DFT results

| compound | space group | theory | result |
|---|---|---|---|
| Sc2GaSi2 | P4/mbm | DFT-r2SCAN | imaginary part of the interband dielectric function at 0.5 eV 42; imaginary part of the interband dielectric function at 0.75 eV 38; imaginary part of the interband dielectric function at 1 eV 31; imaginary part of the interband dielectric function at 1.25 eV 23; imaginary part of the interband dielectric function at 1.5 eV 24; imaginary part of the interband dielectric function at 2 eV 24 |
| Sc2Ir5GeB2 | P4/mbm | DFT-r2SCAN | Sc 3d projected DOS at the Fermi level (states/eV per Sc atom) 0.14; Ir 5d projected DOS at the Fermi level (states/eV per Ir atom) 0.28; Ge 4s projected DOS at the Fermi level (states/eV per Ge atom) 0.096; Ge 4p projected DOS at the Fermi level (states/eV per Ge atom) 0.13; B 2p projected DOS at the Fermi level (states/eV per B atom) 0.069 |
| Ti4Mo3Ir | Pmmm | DFT-r2SCAN | distance between the nearest titanium and iridium atoms 2.68 Å; distance between the nearest titanium and molybdenum atoms 2.70 Å |
| NaAcRuH6 | P3m1 | DFT-r2SCAN | ab-plane hole mass 24 m₀; hole mass parallel to the c-axis 2.0 m₀ |
| (H3O)UO2(HSeO3)(SeO4) | P21/c | DFT-HSE06 | calculated band gap E_g 4.5 eV |
| ScMg3Pd12 | P4/mmm | DFT-r2SCAN | average Bader volume per Sc atom 9.8 Å3; average Bader volume per Mg atom 5.4 Å3; average Bader volume per Pd atom 18.3 Å3 |
| Ru2Ir3Zn | P4/mmm | DFT-r2SCAN | single-crystal elastic constant C11 620 GPa; single-crystal elastic constant C12 110 GPa; single-crystal elastic constant C13 194 GPa; single-crystal elastic constant C33 419 GPa; single-crystal elastic constant C44 152 GPa; single-crystal elastic constant C66 158 GPa |
| Al2Se2BrCl | Cm | r2SCAN+rVV10 | ⟨q_Bader⟩(Al) 2.29 e; ⟨q_Bader⟩(Se) -1.48 e; ⟨q_Bader⟩(Br) -0.79 e; ⟨q_Bader⟩(Cl) -0.83 e |